Calculated properties

At the r2SCAN+U+rVV10 level, NiZnSb2O5 (P1, #1) shows a volume of 15 Å³/atom.

At the r2SCAN+rVV10 level, Bi2Sn2O5 (P-1) shows a volume of 17 Å³/atom.

At the r²SCAN level, Ba2AsO4F (C2/m, #12) shows a volume of 17 Å³/atom.

At the r²SCAN level, Ti3Si (Cmcm, #63) shows a volume of 16 Å³/atom.